Simulation summary

KCuZnTe2 (Pnma), elements: Cu and K by r2SCAN (remark: another defect is cheaper) -> energy of the cheapest swap of Cu and K 2.65 eV